Formula  Space group  Method  Reflectivity for light of wavelength 450 nm [%]  Reflectivity for light of wavelength 550 nm [%]  Reflectivity for light of wavelength 633 nm [%]  Reflectivity for light of wavelength 650 nm [%]
trigonal Ca2CuAu6  P-3m1, no. 164  DFT-r2SCAN  56  64  70  71
hexagonal HfZrNi4Al2  P-6m2, no. 187  DFT-r2SCAN  48  44  41  41
tetragonal Pt12CuIn3  P4/mmm, no. 123  DFT-r2SCAN  61  65  66  65
cubic HfNbMo4  F-43m, no. 216  DFT-r2SCAN  64  64  63  63
tetragonal HfZr12In3  P4/mmm, no. 123  DFT-r2SCAN  54  57  59  59
Sr3YSe4  Cmmm  r²SCAN+rVV10  14  9  6  5
Ba2PtRhN2  Pmmm  DFT-r2SCAN  36  29  44  46
tetragonal Ta2PtAl  P4mm, no. 99  DFT-r2SCAN  53  61  60  59
orthorhombic Ni2PdSi  Cmcm, no. 63  DFT-r2SCAN  50  55  58  58
MoCrMn  Imma  DFT-r2SCAN  60  62  61  61
orthorhombic Mg4Sn  Imma, no. 74  DFT-r2SCAN  83  82  81  81
orthorhombic MgIr2Ga3  Cmmm, no. 65  DFT-r2SCAN  25  42  55  57